Computed values

rhombohedral Sn2In3AgSe8 in R3m by r2SCAN+rVV10 => reflectance (λ = 450 nm) 29 %, reflectance (λ = 550 nm) 28 %, reflectance (λ = 633 nm) 26 %, reflectance (λ = 650 nm) 26 %
monoclinic La4SrSe5 in C2/m by r2SCAN+rVV10 => reflectance (λ = 450 nm) 11 %, reflectance (λ = 550 nm) 21 %, reflectance (λ = 633 nm) 20 %, reflectance (λ = 650 nm) 23 %
orthorhombic Al3Cu2CoZr2Hf in Amm2 by r2SCAN => reflectance (λ = 450 nm) 50 %, reflectance (λ = 550 nm) 52 %, reflectance (λ = 633 nm) 52 %, reflectance (λ = 650 nm) 54 %
RhZn3 in P63/mmc by r2SCAN => reflectance (λ = 450 nm) 47 %, reflectance (λ = 550 nm) 57 %, reflectance (λ = 633 nm) 57 %, reflectance (λ = 650 nm) 58 %
cubic BiInMg in F-43m by r2SCAN+rVV10 => reflectance (λ = 450 nm) 78 %, reflectance (λ = 550 nm) 81 %, reflectance (λ = 633 nm) 80 %, reflectance (λ = 650 nm) 80 %
Cu3Ga in I4/mmm by r2SCAN => reflectance (λ = 450 nm) 52 %, reflectance (λ = 550 nm) 64 %, reflectance (λ = 633 nm) 78 %, reflectance (λ = 650 nm) 80 %
hexagonal Al3NiMg2 in P63/mmc by r2SCAN => reflectance (λ = 450 nm) 64 %, reflectance (λ = 550 nm) 69 %, reflectance (λ = 633 nm) 68 %, reflectance (λ = 650 nm) 68 %
trigonal Ga2Ti4CO in P-3m1 by r2SCAN => reflectance (λ = 450 nm) 46 %, reflectance (λ = 550 nm) 53 %, reflectance (λ = 633 nm) 57 %, reflectance (λ = 650 nm) 57 %
hexagonal Au2Ca2AsP in P-6m2 by r2SCAN => reflectance (λ = 450 nm) 43 %, reflectance (λ = 550 nm) 48 %, reflectance (λ = 633 nm) 47 %, reflectance (λ = 650 nm) 46 %
orthorhombic ZnAgCa2 in Amm2 by r2SCAN => reflectance (λ = 450 nm) 66 %, reflectance (λ = 550 nm) 71 %, reflectance (λ = 633 nm) 71 %, reflectance (λ = 650 nm) 72 %
orthorhombic AuAg5Y6 in Cmmm by r2SCAN => reflectance (λ = 450 nm) 33 %, reflectance (λ = 550 nm) 39 %, reflectance (λ = 633 nm) 52 %, reflectance (λ = 650 nm) 55 %
tetragonal Zr3MgN4 in I4/mmm by r2SCAN => reflectance (λ = 450 nm) 16 %, reflectance (λ = 550 nm) 58 %, reflectance (λ = 633 nm) 72 %, reflectance (λ = 650 nm) 73 %
cubic GaCuYCa in F-43m by r2SCAN => reflectance (λ = 450 nm) 49 %, reflectance (λ = 550 nm) 45 %, reflectance (λ = 633 nm) 43 %, reflectance (λ = 650 nm) 42 %
orthorhombic Nb2ScB4 in Immm by r2SCAN => reflectance (λ = 450 nm) 49 %, reflectance (λ = 550 nm) 47 %, reflectance (λ = 633 nm) 48 %, reflectance (λ = 650 nm) 48 %
orthorhombic AlWB in Cmcm by r2SCAN => reflectance (λ = 450 nm) 45 %, reflectance (λ = 550 nm) 40 %, reflectance (λ = 633 nm) 38 %, reflectance (λ = 650 nm) 38 %
hexagonal Al6Ga3Ba2 in P-62m by r2SCAN => reflectance (λ = 450 nm) 64 %, reflectance (λ = 550 nm) 60 %, reflectance (λ = 633 nm) 62 %, reflectance (λ = 650 nm) 61 %